formula & symmetry & theory & magnitude of the valence-band spin splitting [meV] & coefficient α of the SOC-induced valence-band spin splitting [eV Å] & spin splitting of the conduction band [meV] & linear spin-splitting coefficient of the conduction band [eV Å] \\
\hline
CsRbCO3 & C2/c & r²SCAN + SOC & 0.00 & 0.00 & 0.00 & 0.00 \\